V_O in InAlO3 (No. 194) (4f (1/3, 2/3, z) with z = 0.09) was studied in DD-RSH-CAM (remark: further charges may be stable), where its transition level ε(1+/2+) measured from the VBM equals 3.54 eV, its transition level ε(1+/2+) measured down from the CBM equals 2.00 eV, its transition level ε(0/1+) measured from the VBM equals 3.83 eV and its transition level ε(0/1+) measured down from the CBM equals 1.72 eV.